Relaxed structures from a DFT study of In on Si's site near the interface of pseudomorphic Si0.75Ge0.25 on Si(001)

They can include metastable forms and reference structures, such as a clean host or a free molecule. Learned potentials proposed many of the starting structures, and made any amorphous part.

A periodic cell (Ge30InSi209, charge -1), relaxed in r2SCAN:
240
Lattice="12.174 0 0 0 12.174 0 0 0 32.9198" pbc="T T T"
Si 7.913 0.602 0.687
Si 11.562 1.857 0.692
Si 3.037 3.035 0.711
Si 6.678 4.289 0.69
Ge 10.342 5.478 0.712
Si 1.829 6.687 0.709
Si 5.468 7.928 0.706
Ge 9.12 9.137 0.713
Ge 0.628 10.312 0.691
Si 4.268 11.568 0.712
Ge 0.012 0.028 2.086
Si 3.66 1.218 2.077
Ge 7.308 2.446 2.082
Si 10.969 3.638 2.102
Si 2.407 4.853 2.062
Si 6.103 6.11 2.055
Si 9.747 7.31 2.116
Si 1.229 8.483 2.106
Si 4.854 9.741 2.084
Si 8.471 10.981 2.085
Ge 4.248 5.498 3.44
Si 7.908 6.712 3.436
Si 1.865 0.61 3.461
Si 5.468 1.8 3.46
Si 9.162 3.036 3.47
Si 0.603 4.276 3.458
Si 11.579 7.894 3.469
Si 3.039 9.137 3.464
Si 6.667 10.357 3.455
Ge 10.306 11.569 3.493
Si 6.087 0.005 4.835
Ge 8.531 4.88 4.85
Si 3.611 7.321 4.841
Si 7.287 8.521 4.784
Si 10.97 9.707 4.82
Si 2.464 10.975 4.821
Si 9.722 1.251 4.882
Ge 1.216 2.434 4.861
Ge 4.87 3.628 4.876
Si 0.005 6.08 4.852
Si 7.89 0.651 6.21
Si 10.382 5.466 6.244
Si 1.821 6.682 6.224
Ge 5.478 7.888 6.204
Ge 9.126 9.088 6.189
Ge 0.617 10.358 6.212
Si 4.26 11.615 6.197
Si 11.541 1.821 6.256
Si 3.031 3.049 6.282
Si 6.707 4.256 6.261
Si 12.168 0.015 7.625
Si 3.657 1.223 7.617
Si 7.303 2.44 7.617
Si 10.97 3.646 7.619
Si 2.429 4.877 7.621
Si 6.08 6.056 7.623
Si 9.709 7.256 7.599
Si 1.209 8.499 7.582
Ge 4.879 9.788 7.599
Ge 8.543 10.991 7.596
Si 1.825 0.609 8.967
Si 5.475 1.859 8.982
Si 9.144 3.024 8.972
Si 0.612 4.264 8.995
Si 4.261 5.446 8.985
Si 7.905 6.653 8.97
Ge 11.535 7.923 8.977
Ge 3.009 9.135 9.005
Si 6.718 10.377 8.978
Si 10.376 11.575 9.019
Si 1.243 2.424 10.329
Si 8.507 4.83 10.324
Ge 7.324 8.534 10.345
Ge 6.113 0.029 10.376
Si 9.729 1.212 10.363
Si 4.863 3.65 10.383
Si 0.006 6.092 10.353
Ge 3.666 7.262 10.416
Si 10.957 9.762 10.406
Si 2.383 10.983 10.373
Ge 11.584 1.799 11.742
Si 3.016 3.034 11.723
Si 6.719 4.253 11.717
Ge 10.321 5.507 11.729
Si 7.946 0.629 11.788
Si 1.778 6.675 11.757
Si 5.534 7.888 11.763
Si 9.143 9.158 11.773
Si 0.614 10.34 11.77
Ge 4.222 11.575 11.771
Si 2.324 4.823 13.047
Si 3.605 1.247 13.148
Si 7.293 2.448 13.127
Si 6.221 6.095 13.061
Si 9.737 7.346 13.145
Si 1.268 8.527 13.125
Ge 10.913 3.647 13.182
Ge 4.888 9.7 13.184
Si 8.532 10.967 13.15
Si 0.008 12.138 13.16
Si 1.814 0.605 14.519
Ge 5.474 1.787 14.544
Si 9.059 3.057 14.536
Si 0.605 4.259 14.498
In 4.259 5.481 14.52
Si 7.95 6.699 14.508
Ge 11.586 7.96 14.507
Si 10.354 11.555 14.516
Si 3.021 9.149 14.571
Si 6.745 10.329 14.551
Ge 9.716 1.218 15.91
Ge 1.23 2.448 15.915
Si 8.505 4.879 15.907
Ge 0.029 6.08 15.923
Si 7.315 8.496 15.9
Si 10.949 9.773 15.924
Si 2.421 10.982 15.896
Si 6.095 12.114 15.92
Si 4.91 3.566 16.013
Si 3.62 7.416 16.002
Si 7.881 0.589 17.307
Si 11.561 1.835 17.308
Si 3.078 3.021 17.332
Si 6.716 4.242 17.311
Si 10.329 5.466 17.283
Si 1.845 6.732 17.337
Si 5.484 7.947 17.297
Si 9.128 9.124 17.273
Si 0.608 10.364 17.279
Si 4.252 11.553 17.278
Si 6.084 6.092 18.637
Si 9.738 7.303 18.642
Si -0.001 0.003 18.655
Si 3.647 1.191 18.673
Si 7.326 2.43 18.673
Si 10.951 3.657 18.659
Si 2.45 4.872 18.655
Si 1.195 8.541 18.671
Si 4.882 9.754 18.667
Si 8.516 10.943 18.654
Si 1.823 0.593 20.028
Si 5.482 1.825 20.016
Si 9.143 3.033 20.034
Si 0.614 4.267 20.007
Si 4.269 5.483 20.015
Si 7.907 6.7 20.003
Si 11.549 7.922 20.022
Si 3.042 9.137 20.013
Si 6.696 10.362 20.031
Si 10.345 11.561 20.011
Si 6.095 0.012 21.388
Si 9.749 1.21 21.386
Si 1.219 2.437 21.37
Si 4.873 3.654 21.373
Si 8.521 4.874 21.369
Si -0.001 6.09 21.37
Si 3.651 7.308 21.372
Si 7.301 8.522 21.375
Si 10.944 9.742 21.384
Si 2.432 10.949 21.388
Si 7.919 0.614 22.746
Si 11.574 1.825 22.739
Si 3.044 3.048 22.73
Si 6.698 4.264 22.733
Si 10.347 5.481 22.73
Si 1.824 6.699 22.732
Si 5.475 7.916 22.734
Si 9.121 9.134 22.742
Si 0.603 10.343 22.741
Si 4.262 11.57 22.738
Si 0.003 0 24.1
Si 3.651 1.223 24.094
Si 7.308 2.441 24.098
Si 10.956 3.654 24.093
Si 2.433 4.872 24.091
Si 6.085 6.089 24.093
Si 9.738 7.305 24.095
Si 1.213 8.519 24.098
Si 4.87 9.742 24.095
Si 8.518 10.959 24.104
Si 1.828 0.613 25.457
Si 5.478 1.83 25.452
Si 9.132 3.047 25.457
Si 0.607 4.265 25.452
Si 4.259 5.48 25.451
Si 7.912 6.696 25.453
Si 11.562 7.913 25.458
Si 3.042 9.134 25.452
Si 6.692 10.35 25.459
Si 10.348 11.569 25.459
Si 6.082 0.003 26.815
Si 9.738 1.221 26.819
Si 1.216 2.44 26.815
Si 4.868 3.654 26.811
Si 8.519 4.87 26.816
Si 12.171 6.088 26.817
Si 3.651 7.307 26.809
Si 7.305 8.522 26.814
Si 10.957 9.741 26.816
Si 2.436 10.961 26.814
Si 7.908 0.611 28.174
Si 11.566 1.833 28.177
Si 3.044 3.049 28.173
Si 6.691 4.26 28.174
Si 10.344 5.477 28.175
Si 1.826 6.701 28.171
Si 5.477 7.912 28.167
Si 9.129 9.134 28.175
Si 0.611 10.352 28.172
Si 4.258 11.57 28.177
Si 0.003 0.004 29.531
Si 3.65 1.224 29.536
Si 7.297 2.434 29.536
Si 10.954 3.656 29.542
Si 2.435 4.876 29.531
Si 6.078 6.086 29.531
Si 9.733 7.304 29.53
Si 1.22 8.527 29.532
Si 4.872 9.737 29.526
Si 8.52 10.962 29.535
Si 1.826 0.613 30.896
Si 5.472 1.83 30.903
Si 9.122 3.042 30.895
Si 0.614 4.268 30.894
Si 4.255 5.483 30.9
Si 7.901 6.699 30.886
Si 11.563 7.912 30.88
Si 3.053 9.128 30.891
Si 6.691 10.351 30.89
Si 10.35 11.576 30.888
Si 8.493 4.869 32.239
Si 0.018 6.101 32.247
Si 7.274 8.518 32.244
Si 10.952 9.738 32.223
Si 2.471 10.964 32.24
Si 6.085 -0.001 32.258
Si 9.74 1.221 32.261
Si 1.218 2.441 32.256
Si 4.855 3.656 32.264
Si 3.649 7.307 32.267

A periodic cell (Ge30InSi209, net moment 1 μB), relaxed in r2SCAN:
240
Lattice="12.174 0 0 0 12.174 0 0 0 32.9198" pbc="T T T"
Si 7.915 0.601 0.686
Si 11.564 1.857 0.691
Si 3.039 3.035 0.71
Si 6.679 4.289 0.689
Ge 10.343 5.478 0.712
Si 1.83 6.687 0.708
Si 5.469 7.928 0.705
Ge 9.121 9.137 0.712
Ge 0.629 10.312 0.689
Si 4.269 11.568 0.711
Ge 0.013 0.029 2.083
Si 3.661 1.218 2.075
Ge 7.309 2.446 2.079
Si 10.97 3.638 2.1
Si 2.408 4.854 2.059
Si 6.104 6.111 2.054
Si 9.748 7.312 2.115
Si 1.229 8.484 2.104
Si 4.854 9.742 2.082
Si 8.472 10.981 2.083
Ge 4.249 5.5 3.437
Si 7.909 6.714 3.433
Si 1.867 0.612 3.459
Si 5.471 1.802 3.458
Si 9.164 3.036 3.468
Si 0.605 4.278 3.455
Si 11.579 7.896 3.468
Si 3.039 9.139 3.462
Si 6.667 10.358 3.453
Ge 10.307 11.571 3.489
Si 6.088 0.007 4.833
Ge 8.531 4.882 4.845
Si 0.004 6.082 4.848
Si 3.61 7.323 4.837
Si 7.287 8.524 4.78
Si 10.97 9.712 4.818
Si 2.465 10.978 4.818
Si 9.724 1.251 4.879
Ge 1.218 2.436 4.856
Ge 4.87 3.63 4.871
Si 7.892 0.653 6.207
Si 10.382 5.469 6.238
Si 1.82 6.686 6.219
Ge 5.476 7.89 6.199
Ge 9.125 9.092 6.184
Ge 0.617 10.364 6.209
Si 4.261 11.619 6.193
Si 11.546 1.823 6.251
Si 3.034 3.052 6.277
Si 6.709 4.258 6.256
Si 12.171 0.022 7.625
Si 3.658 1.228 7.613
Si 7.306 2.445 7.611
Si 10.972 3.649 7.611
Si 2.429 4.881 7.614
Si 6.078 6.059 7.616
Si 9.707 7.26 7.59
Si 1.206 8.503 7.575
Ge 4.879 9.792 7.593
Ge 8.543 10.993 7.595
Si 1.831 0.617 8.968
Si 5.48 1.861 8.975
Si 9.151 3.026 8.966
Si 0.615 4.268 8.988
Si 4.261 5.45 8.979
Si 7.904 6.657 8.962
Ge 11.53 7.93 8.969
Ge 3.005 9.143 8.995
Si 6.716 10.378 8.975
Si 10.377 11.58 9.015
Si 1.246 2.437 10.33
Si 8.512 4.834 10.311
Si 12.172 6.097 10.339
Ge 7.32 8.534 10.342
Ge 6.114 0.033 10.374
Si 9.732 1.218 10.361
Si 4.868 3.654 10.374
Ge 3.661 7.269 10.403
Si 10.952 9.766 10.402
Si 2.381 10.988 10.371
Ge 11.592 1.804 11.74
Si 3.031 3.042 11.727
Si 6.73 4.251 11.706
Ge 10.322 5.511 11.725
Si 1.769 6.688 11.743
Si 7.951 0.631 11.784
Si 5.523 7.89 11.759
Si 9.137 9.16 11.769
Si 0.608 10.346 11.764
Ge 4.223 11.579 11.767
Si 2.314 4.843 13.034
Si 6.219 6.089 13.047
Si 7.304 2.454 13.124
Si 9.725 7.347 13.14
Si 1.252 8.532 13.12
Si 3.608 1.252 13.151
Ge 10.921 3.655 13.176
Ge 4.885 9.704 13.184
Si 8.53 10.97 13.15
Si 0.008 12.142 13.161
Si 1.817 0.601 14.518
Ge 5.481 1.796 14.538
Si 9.07 3.061 14.54
Si 0.616 4.263 14.509
In 4.265 5.478 14.524
Si 7.94 6.697 14.513
Ge 11.575 7.958 14.507
Si 6.74 10.336 14.549
Si 10.353 11.556 14.515
Si 3.014 9.142 14.562
Ge 9.72 1.219 15.914
Ge 1.235 2.445 15.92
Si 8.505 4.88 15.911
Ge 0.018 6.083 15.929
Si 7.307 8.5 15.9
Si 10.941 9.773 15.925
Si 2.419 10.977 15.901
Si 6.096 12.123 15.925
Si 4.92 3.568 16.029
Si 3.595 7.415 16.012
Si 7.884 0.589 17.31
Si 11.563 1.834 17.312
Si 3.079 3.024 17.338
Si 6.727 4.239 17.326
Si 10.325 5.465 17.293
Si 5.482 7.934 17.294
Si 9.122 9.123 17.276
Si 0.602 10.36 17.279
Si 4.252 11.553 17.277
Si 1.831 6.729 17.352
Si 6.082 6.089 18.646
Si 9.731 7.303 18.648
Si 12.172 0.001 18.659
Si 3.65 1.19 18.677
Si 7.331 2.425 18.684
Si 10.952 3.655 18.665
Si 2.446 4.871 18.666
Si 1.185 8.545 18.681
Si 4.874 9.748 18.666
Si 8.514 10.942 18.657
Si 1.823 0.592 20.03
Si 5.484 1.821 20.022
Si 9.147 3.029 20.042
Si 0.613 4.263 20.016
Si 4.269 5.479 20.023
Si 7.907 6.697 20.011
Si 11.543 7.919 20.029
Si 3.04 9.132 20.017
Si 6.694 10.354 20.03
Si 10.344 11.558 20.014
Si 6.093 0.005 21.39
Si 9.751 1.205 21.392
Si 1.219 2.433 21.376
Si 4.873 3.651 21.379
Si 8.521 4.87 21.375
Si 12.171 6.088 21.376
Si 3.648 7.306 21.377
Si 7.298 8.52 21.379
Si 10.941 9.74 21.389
Si 2.431 10.948 21.391
Si 7.919 0.608 22.747
Si 11.575 1.82 22.744
Si 3.045 3.043 22.735
Si 6.699 4.26 22.738
Si 10.347 5.477 22.736
Si 1.824 6.695 22.736
Si 5.474 7.912 22.738
Si 9.12 9.131 22.746
Si 0.603 10.34 22.744
Si 4.262 11.565 22.741
Si 3.652 1.219 24.097
Si 7.308 2.436 24.1
Si 10.956 3.651 24.096
Si 2.433 4.869 24.094
Si 6.085 6.086 24.096
Si 9.737 7.302 24.098
Si 1.213 8.517 24.101
Si 4.869 9.739 24.098
Si 8.518 10.956 24.108
Si 0.004 12.17 24.104
Si 1.829 0.609 25.459
Si 5.479 1.826 25.454
Si 9.133 3.042 25.458
Si 0.608 4.262 25.455
Si 4.26 5.477 25.453
Si 7.913 6.693 25.456
Si 11.562 7.91 25.46
Si 3.042 9.131 25.455
Si 6.691 10.347 25.462
Si 10.349 11.565 25.461
Si 6.083 0.001 26.817
Si 9.739 1.218 26.82
Si 1.217 2.437 26.816
Si 4.869 3.651 26.812
Si 8.519 4.867 26.817
Si 12.172 6.085 26.818
Si 3.651 7.304 26.811
Si 7.305 8.519 26.816
Si 10.957 9.739 26.818
Si 2.437 10.958 26.816
Si 7.909 0.609 28.175
Si 11.567 1.83 28.178
Si 3.045 3.046 28.174
Si 6.692 4.258 28.175
Si 10.345 5.474 28.176
Si 1.827 6.698 28.172
Si 5.478 7.909 28.169
Si 9.13 9.132 28.176
Si 0.611 10.35 28.174
Si 4.259 11.567 28.178
Si 0.004 0.003 29.532
Si 3.651 1.222 29.537
Si 7.298 2.432 29.537
Si 10.955 3.654 29.542
Si 2.436 4.874 29.531
Si 6.079 6.084 29.531
Si 9.734 7.301 29.53
Si 1.221 8.525 29.532
Si 4.873 9.735 29.526
Si 8.521 10.96 29.535
Si 1.827 0.612 30.896
Si 5.474 1.828 30.904
Si 9.124 3.041 30.895
Si 0.616 4.267 30.894
Si 4.256 5.481 30.9
Si 7.902 6.697 30.886
Si 11.564 7.91 30.88
Si 3.054 9.127 30.891
Si 6.692 10.35 30.89
Si 10.351 11.574 30.888
Si 8.494 4.868 32.239
Si 0.019 6.1 32.246
Si 7.275 8.516 32.243
Si 10.953 9.737 32.222
Si 2.472 10.963 32.24
Si 9.742 1.22 32.26
Si 1.22 2.44 32.255
Si 4.856 3.656 32.264
Si 3.649 7.306 32.267
Si 6.086 12.172 32.258

A periodic cell (Ge30InSi209, charge +1), relaxed in r2SCAN:
240
Lattice="12.174 0 0 0 12.174 0 0 0 32.9198" pbc="T T T"
Si 7.916 0.604 0.686
Si 11.565 1.859 0.69
Si 3.04 3.038 0.709
Si 6.68 4.292 0.689
Ge 10.344 5.481 0.711
Si 1.83 6.689 0.707
Si 5.469 7.93 0.705
Ge 9.121 9.139 0.711
Ge 0.63 10.314 0.688
Si 4.27 11.57 0.711
Ge 0.013 0.032 2.081
Si 3.661 1.222 2.074
Ge 7.309 2.45 2.078
Si 10.969 3.642 2.099
Si 2.407 4.858 2.058
Si 6.103 6.115 2.053
Si 9.748 7.316 2.115
Si 1.229 8.488 2.103
Si 4.853 9.745 2.081
Si 8.471 10.984 2.083
Ge 4.25 5.505 3.436
Si 7.91 6.718 3.433
Si 1.869 0.615 3.457
Si 5.472 1.806 3.457
Si 9.166 3.04 3.466
Si 0.606 4.282 3.453
Si 11.58 7.901 3.467
Si 3.039 9.143 3.46
Si 6.667 10.363 3.451
Ge 10.309 11.575 3.487
Si 6.088 0.013 4.833
Ge 8.529 4.887 4.843
Si 0.004 6.087 4.846
Si 3.607 7.329 4.836
Si 7.286 8.53 4.78
Si 10.97 9.719 4.818
Si 2.465 10.983 4.817
Si 9.725 1.256 4.877
Ge 1.217 2.441 4.854
Ge 4.869 3.636 4.869
Si 7.895 0.658 6.205
Si 11.549 1.827 6.248
Si 10.383 5.473 6.235
Si 1.82 6.691 6.217
Ge 5.476 7.893 6.196
Ge 9.126 9.097 6.181
Ge 0.62 10.371 6.209
Si 4.262 11.624 6.192
Si 3.035 3.057 6.274
Si 6.71 4.263 6.253
Si 12.172 0.032 7.627
Si 3.659 1.235 7.612
Si 7.306 2.452 7.61
Si 10.97 3.654 7.607
Si 2.428 4.887 7.612
Si 6.076 6.065 7.614
Si 9.704 7.265 7.586
Si 1.204 8.51 7.574
Ge 4.878 9.798 7.591
Ge 8.544 11.001 7.593
Si 1.836 0.623 8.97
Si 5.483 1.865 8.973
Si 9.153 3.03 8.964
Si 0.616 4.271 8.985
Si 4.262 5.453 8.976
Si 7.905 6.66 8.957
Ge 11.529 7.934 8.965
Ge 3.006 9.146 8.992
Si 6.718 10.381 8.97
Si 10.379 11.584 9.013
Si 1.246 2.448 10.335
Si 8.51 4.839 10.308
Si 12.167 6.101 10.334
Ge 7.319 8.539 10.338
Ge 6.114 0.039 10.373
Si 9.732 1.223 10.361
Si 4.869 3.66 10.374
Ge 3.659 7.274 10.402
Si 10.95 9.771 10.4
Si 2.381 10.994 10.372
Ge 11.595 1.805 11.74
Si 3.04 3.047 11.733
Si 6.734 4.253 11.703
Ge 10.324 5.512 11.722
Si 1.767 6.69 11.737
Si 7.953 0.631 11.782
Si 5.525 7.891 11.752
Si 9.137 9.161 11.766
Si 0.607 10.348 11.76
Ge 4.226 11.579 11.764
Si 2.304 4.852 13.038
Si 6.216 6.094 13.047
Si 7.303 2.457 13.123
Si 9.723 7.348 13.138
Si 1.247 8.534 13.118
Si 3.606 1.254 13.153
Ge 10.915 3.657 13.174
Ge 4.885 9.705 13.182
Si 8.529 10.972 13.15
Si 0.007 12.143 13.162
Si 1.819 0.594 14.517
Ge 5.482 1.797 14.536
Si 9.07 3.059 14.541
Si 0.615 4.256 14.511
In 4.273 5.47 14.521
Si 7.943 6.696 14.511
Ge 11.575 7.953 14.506
Si 6.74 10.336 14.546
Si 10.353 11.553 14.514
Si 3.015 9.134 14.554
Ge 9.719 1.217 15.915
Ge 1.234 2.44 15.924
Si 8.501 4.878 15.912
Ge 0.009 6.079 15.931
Si 7.306 8.5 15.898
Si 10.938 9.77 15.925
Si 2.418 10.972 15.904
Si 6.094 12.125 15.927
Si 4.915 3.569 16.037
Si 3.583 7.414 16.016
Si 7.886 0.583 17.311
Si 11.564 1.826 17.313
Si 3.078 3.014 17.342
Si 6.731 4.23 17.329
Si 10.322 5.457 17.296
Si 5.485 7.918 17.287
Si 9.122 9.116 17.277
Si 0.602 10.351 17.278
Si 4.253 11.544 17.276
Si 1.828 6.716 17.354
Si 6.08 6.08 18.649
Si 9.727 7.297 18.649
Si 3.649 1.182 18.682
Si 7.332 2.417 18.688
Si 10.95 3.648 18.668
Si 2.443 4.862 18.671
Si 1.18 8.539 18.682
Si 4.869 9.737 18.661
Si 8.513 10.935 18.659
Si 12.17 12.169 18.661
Si 1.822 0.582 20.031
Si 5.485 1.812 20.023
Si 9.148 3.021 20.044
Si 0.611 4.254 20.019
Si 4.269 5.469 20.025
Si 7.908 6.688 20.013
Si 11.541 7.909 20.03
Si 3.04 9.12 20.015
Si 6.693 10.341 20.026
Si 10.344 11.549 20.015
Si 9.75 1.197 21.394
Si 1.218 2.425 21.378
Si 4.873 3.642 21.381
Si 8.52 4.862 21.378
Si 12.168 6.08 21.379
Si 3.647 7.297 21.379
Si 7.296 8.511 21.38
Si 10.939 9.733 21.39
Si 2.429 10.938 21.392
Si 6.09 12.168 21.388
Si 7.919 0.597 22.746
Si 11.575 1.811 22.746
Si 3.045 3.034 22.735
Si 6.699 4.251 22.739
Si 10.347 5.469 22.738
Si 1.824 6.686 22.738
Si 5.475 7.903 22.739
Si 9.12 9.122 22.747
Si 0.603 10.33 22.744
Si 4.262 11.555 22.74
Si 3.651 1.211 24.097
Si 7.306 2.427 24.099
Si 10.956 3.643 24.098
Si 2.433 4.861 24.095
Si 6.085 6.078 24.097
Si 9.736 7.295 24.099
Si 1.212 8.509 24.102
Si 4.867 9.731 24.099
Si 8.517 10.948 24.108
Si 0.003 12.162 24.104
Si 1.829 0.602 25.459
Si 5.479 1.818 25.454
Si 9.133 3.035 25.458
Si 0.609 4.255 25.456
Si 4.26 5.47 25.454
Si 7.913 6.686 25.457
Si 11.562 7.903 25.46
Si 3.042 9.124 25.456
Si 6.692 10.339 25.462
Si 10.349 11.558 25.461
Si 9.739 1.213 26.82
Si 1.217 2.431 26.816
Si 4.868 3.645 26.812
Si 8.519 4.861 26.816
Si 12.171 6.08 26.818
Si 3.65 7.299 26.811
Si 7.305 8.514 26.816
Si 10.956 9.733 26.818
Si 2.436 10.952 26.816
Si 6.082 12.169 26.817
Si 7.91 0.605 28.175
Si 11.568 1.826 28.177
Si 3.046 3.042 28.174
Si 6.692 4.254 28.175
Si 10.345 5.47 28.176
Si 1.828 6.695 28.172
Si 5.479 7.906 28.169
Si 9.131 9.128 28.176
Si 0.612 10.346 28.174
Si 4.26 11.563 28.178
Si 0.004 0 29.531
Si 3.651 1.22 29.537
Si 7.298 2.43 29.536
Si 10.955 3.651 29.542
Si 2.436 4.871 29.53
Si 6.078 6.082 29.531
Si 9.733 7.299 29.53
Si 1.221 8.523 29.532
Si 4.872 9.733 29.526
Si 8.52 10.957 29.535
Si 1.828 0.611 30.896
Si 5.475 1.828 30.903
Si 9.125 3.04 30.895
Si 0.616 4.266 30.893
Si 4.256 5.481 30.899
Si 7.903 6.697 30.886
Si 11.565 7.909 30.88
Si 3.054 9.126 30.891
Si 6.693 10.349 30.89
Si 10.352 11.574 30.887
Si 8.494 4.869 32.239
Si 0.018 6.101 32.245
Si 7.274 8.517 32.243
Si 10.952 9.738 32.221
Si 2.471 10.963 32.239
Si 6.086 -0.001 32.257
Si 9.742 1.22 32.259
Si 1.22 2.441 32.255
Si 4.856 3.657 32.263
Si 3.649 7.306 32.266
